Calculated properties

With DFT-PBEsol, we obtain for Cu₂HfSi₂ (space group I4/mmm) a density of states within about 0.4 eV of the Fermi level of 0.273 states/eV per atom. Calculations on an Auᵢ[0] center in Au₆CuInSn₈ (space group P-3m1) (supercell size: 48 atoms) with hybrid DFT (HSE06) yield a density of states within about 0.4 eV of the Fermi level of 0.306 states/eV per atom. With DFT (r2SCAN), we obtain for Ba₂O₆ScTi (space group Fm-3m) a density of states within about 0.4 eV of the Fermi level of 0.522 states/eV per atom, a spin polarisation near the Fermi level of -56.64 %, a shear modulus (Hill average) of 85.14 GPa, a Young's modulus (Hill average) of 215.1 GPa, an elastic constant C11 of 271.1 GPa and an elastic constant C12 of 91.68 GPa. With DFT-PBEsol, we obtain for a Hᵢ[0] center in BaSrZn₂ (space group P4/mmm) (supercell size: 32 atoms) a density of states within about 0.4 eV of the Fermi level of 0.700 states/eV per atom. With DFT (r2SCAN), we obtain for a Si(Ga) center (next to 7 Ga, 6 Ni and 1 Sc) in Ga₇Ni₅Sc (space group Imm2) (7.14% Si-doped) (remark: doubtful: the average over energy may be far from the value at the Fermi level itself, and can even change the other way) a density of states within about 0.4 eV of the Fermi level of 0.444 states/eV per atom. Calculations on a neutral Rh-on-Sc antisite in Sc2Rh6B (space group Fm-3m) (36-atom cell) with hybrid DFT (HSE06) yield a density of states within about 0.4 eV of the Fermi level of 0.597 states/eV per atom. Calculations on an Al(Zn) center in FeIr₂Zn (space group P4/mmm) (substituted fraction x = 1/8) with DFT-PBEsol yield a density of states within about 0.4 eV of the Fermi level of 0.888 states/eV per atom, a spin polarisation near the Fermi level of 0.68 %, a net spin moment of the cell of 0.488 μB and a largest spin moment on one atom of 2.380 μB. With DFT (r2SCAN), we obtain for an Ag(Cu) center in AlCu₂Ti₃ (space group P4/mmm) (substituted fraction x = 1/8) a density of states within about 0.4 eV of the Fermi level of 1.008 states/eV per atom. With DFT (LDA), we obtain for a Mo(Ru) center in O₆Ru₂Zn (space group P4₂/mnm) (substituted fraction x = 1/8) (remark: doubtful: the average over energy may be far from the value at the Fermi level itself, and can even change the other way) a density of states within about 0.4 eV of the Fermi level of 0.538 states/eV per atom. With hybrid DFT (HSE06), we obtain for a V(O)[0] center in FeMg₂O₄ (space group I4₁/amd) (supercell size: 28 atoms) a density of states within about 0.4 eV of the Fermi level of 0.097 states/eV per atom, a spin polarisation near the Fermi level of 99.70 %, a net spin moment of the cell of 18 μB and a largest spin moment on one atom of 3.914 μB. Calculations on a Sb(Te) center in S₃Se₂Sn₃Te (space group P1) (substituted fraction x = 1/4) with rVV10 yield a density of states within about 0.4 eV of the Fermi level of 0.252 states/eV per atom. Calculations on WSnS4 (space group P1) with DFT (LDA) yield a density of states within about 0.4 eV of the Fermi level of 0.439 states/eV per atom. With DFT-PBEsol, we obtain for a Sn(In) center (site 1 of 2) in In₆YZn (space group P4/mmm) (substituted fraction x = 1/24) a density of states within about 0.4 eV of the Fermi level of 0.481 states/eV per atom. Calculations on a Sb(Al) center in NiAs-type AlP (space group P6₃/mmc) (substituted fraction x = 1/18) with LAK yield a density of states within about 0.4 eV of the Fermi level of 0.083 states/eV per atom. With hybrid DFT (HSE06), we obtain for an Ag(V) center (site 3 of 3) in S₈V₅ (space group C2/m) (substituted fraction x = 1/10) (remark: doubtful: the cells may be in different spin or electronic states, so their differences needn't come from the stated change) a density of states within about 0.4 eV of the Fermi level of 0.071 states/eV per atom. Calculations on a neutral Ta vacancy (site 1 of 2) in NaSr2Ta3O9 (space group P-3m1) (30-atom cell) with hybrid DFT (HSE06) yield a density of states within about 0.4 eV of the Fermi level of 0.251 states/eV per atom.